Calculated properties

With scalar-relativistic r2SCAN, we obtain for a single gas-phase pair of neutral C and Re atoms (lowest electronic state identified) an energy of the highest occupied orbital at an internuclear distance of 1.1 Å of -4.61 eV, an energy of the highest occupied orbital at an internuclear distance of 1.2 Å of -4.95 eV, an energy of the highest occupied orbital at an internuclear distance of 1.3 Å of -5.25 eV, an energy of the highest occupied orbital at an internuclear distance of 1.4 Å of -5.50 eV and an energy of the highest occupied orbital at an internuclear distance of 1.5 Å of -5.68 eV.
With scalar-relativistic r2SCAN, we obtain for a single gas-phase pair of neutral Ca and Sr atoms (lowest electronic state identified) an energy of the highest occupied orbital at an internuclear distance of 3.25 Å of -2.78 eV, an energy of the highest occupied orbital at an internuclear distance of 3.5 Å of -2.56 eV, an energy of the highest occupied orbital at an internuclear distance of 3.75 Å of -3.07 eV and an energy of the highest occupied orbital at an internuclear distance of 4 Å of -3.13 eV.
Calculations on an isolated pair of neutral He and Zn atoms (lowest electronic state found) with scalar-relativistic r2SCAN yield an energy of the highest occupied orbital at an internuclear distance of 0.05 Å of -4.56 eV, an energy of the highest occupied orbital at an internuclear distance of 0.07 Å of -4.50 eV, an energy of the highest occupied orbital at an internuclear distance of 0.1 Å of -4.46 eV, an energy of the highest occupied orbital at an internuclear distance of 0.125 Å of -4.43 eV, an energy of the highest occupied orbital at an internuclear distance of 0.15 Å of -4.38 eV and an energy of the highest occupied orbital at an internuclear distance of 0.2 Å of -4.28 eV.
Calculations on a single gas-phase pair of neutral Mg and Se atoms (lowest electronic state identified) with scalar-relativistic r2SCAN yield an energy of the highest occupied orbital at an internuclear distance of 1.1 Å of -5.75 eV, an energy of the highest occupied orbital at an internuclear distance of 1.2 Å of -5.77 eV, an energy of the highest occupied orbital at an internuclear distance of 1.3 Å of -5.84 eV, an energy of the highest occupied orbital at an internuclear distance of 1.4 Å of -5.95 eV, an energy of the highest occupied orbital at an internuclear distance of 1.5 Å of -6.08 eV and an energy of the highest occupied orbital at an internuclear distance of 1.6 Å of -6.11 eV.
With scalar-relativistic r2SCAN, we obtain for a single gas-phase pair of neutral He and Os atoms (lowest electronic state identified) an energy of the highest occupied orbital at an internuclear distance of 2.4 Å of -4.78 eV, an energy of the highest occupied orbital at an internuclear distance of 2.6 Å of -4.85 eV, an energy of the highest occupied orbital at an internuclear distance of 2.8 Å of -4.90 eV and an energy of the highest occupied orbital at an internuclear distance of 3 Å of -4.94 eV.
Calculations on a single gas-phase pair of neutral As and Tc atoms (lowest electronic state identified) with scalar-relativistic r2SCAN yield an energy of the highest occupied orbital at an internuclear distance of 1.3 Å of -3.91 eV, an energy of the highest occupied orbital at an internuclear distance of 1.4 Å of -4.12 eV, an energy of the highest occupied orbital at an internuclear distance of 1.5 Å of -3.99 eV, an energy of the highest occupied orbital at an internuclear distance of 1.6 Å of -3.83 eV, an energy of the highest occupied orbital at an internuclear distance of 1.8 Å of -3.86 eV and an energy of the highest occupied orbital at an internuclear distance of 2 Å of -4.03 eV.
Calculations on a single gas-phase pair of neutral Sn and Sb atoms (lowest electronic state identified) with scalar-relativistic r2SCAN yield an energy of the highest occupied orbital at an internuclear distance of 2.4 Å of -5.47 eV.
Calculations on an isolated pair of neutral Mn and Kr atoms (lowest electronic state found) with scalar-relativistic r2SCAN yield an energy of the highest occupied orbital at an internuclear distance of 0.25 Å of -4.87 eV, an energy of the highest occupied orbital at an internuclear distance of 0.3 Å of -5.16 eV, an energy of the highest occupied orbital at an internuclear distance of 0.35 Å of -2.72 eV, an energy of the highest occupied orbital at an internuclear distance of 0.4 Å of -3.41 eV, an energy of the highest occupied orbital at an internuclear distance of 0.45 Å of -4.13 eV and an energy of the highest occupied orbital at an internuclear distance of 0.5 Å of -3.69 eV.